r2SCAN+rVV10 run on clean ruthenium (0001) surface, reaction Ru(dmbd)(CO)3 → Ru(dmbd)(CO)2* + CO* (Ru(dmbd)(CO)3 = tricarbonyl(2,3-dimethylbutadiene)ruthenium) at a full inhibitor layer of pyridine (bound by pyridine → pyridine*; 2.5 per nm²), less one molecule per cell,, slab cell with a surface area of 1.57 nm² (remark: an unconfirmed saddle) finished: Bader atomic charge of the C atom taking part in the reaction, at the transition state = 0.55 e